Computed values

According to PBEsol, the band of the Si-O stretch of O bonded to B and Si (mixed with the B-Cl stretch of Cl bonded to B; one mode per cell) at the reacting site after the step O-SiMe3* + BCl3 → O-BCl2* + SiMe3Cl (earlier: SiMe3(NMe2) binds at O-H and loses NMe2 as HNMe2) on (101) surface of α-cristobalite SiO2 with 4.9 Q³ silanols/nm² (cell area 1.6 nm²) (remark: the product may have lower forms) has an average interatomic distance in the bonds that stretch of 1.648 Å.
According to PBEsol, the band of the antisymmetric Si-Cl stretch of Cl bonded to Si (one mode per cell) at the reacting site after the step SiHCl3(g) → SiHCl2* + Cl* (at the two atoms of one dimer (bare Si and bare Si)) on (2×1) Si(001) with Cl termination everywhere else (cell area 2.4 nm²) (remark: the product may have lower forms) has an average interatomic distance in the bonds that stretch of 2.043 Å.
According to rev-vdW-DF2, the band of the C-C stretch of CH2 bonded to C and Ru (mixed with the umbrella of CH3 bonded to C; scissor of CH2 bonded to C and Ru; the higher in wavenumber of 2 such; one mode per cell) at the reacting site after the step Ru(dmbd)(CO)3 → Ru(dmbd)(CO)2* + CO (dmbd = 2,3-dimethylbutadiene) on (0001) face of beta-Si3N4 carrying 6.0 NH2 sites and 6.0 NH sites per nm² (cell area 1.5 nm²) (remark: the product may have lower forms) has an average interatomic distance in the bonds that stretch of 1.449 Å.
According to PBEsol, the band of the W-Cl stretch of Cl bonded to W (one mode per cell) at the reacting site after the step WCl4* → WCl3* + Cl* (earlier: WCl5 dissociates at its bond to Cl) on bare (0001)-oriented Ru (cell area 1.0 nm²) (remark: the product may have lower forms) has an average interatomic distance in the bonds that stretch of 2.307 Å.
According to rev-vdW-DF2, the band of the Hf-O stretch of OH bonded to two Hf (mixed with the antisymmetric Hf-O stretch of O bonded to three Hf; bend of OH bonded to two Hf; one mode per cell) at the reacting site before the step O-H* + (O)2HfCl2* → (O)3HfCl* + HCl (earlier: HfCl4 binds at O-H and loses Cl as HCl, then the grafted group loses Cl as HCl to another O-H; one surface proton had also moved) on hydroxyl-covered monoclinic HfO2(001) with 7.6 bridged OH groups per nm² (cell area 1.1 nm²) has an average interatomic distance in the bonds that stretch of 2.125 Å.
At the PBEsol level, the band of the symmetric C-H stretch of CH3 bonded to Al (one mode per cell) at the reacting site after the step AlHMe2 → AlMe2* + H* on bare (110)-oriented Mo (cell area 1.1 nm²) (remark: the product may have lower forms) shows an average interatomic distance in the bonds that stretch of 1.104 Å.